Computed values

## Al$_{4}$InAgSe$_{8}$ (C2)
r2SCAN+rVV10 shifted to the HSE06 gap results
n$_{∞}$: 2.44
high-frequency dielectric constant: 5.97
n at 589 nm: 2.61
optical birefringence (λ → ∞): 0.027
refractive-index anisotropy at 589 nm: 0.038
optical absorption edge at 1 μm⁻¹ (direct transitions only): 2.39 eV

## BiLaSe$_{3}$ (P2$_{1}$/m)
r2SCAN shifted to the HSE06 gap + spin-orbit coupling results
n$_{∞}$: 3.56
high-frequency dielectric constant: 12.7
n at 589 nm: 4.12
optical birefringence (λ → ∞): 0.274
refractive-index anisotropy at 589 nm: 0.337
optical absorption edge at 1 μm⁻¹ (direct transitions only): 0.86 eV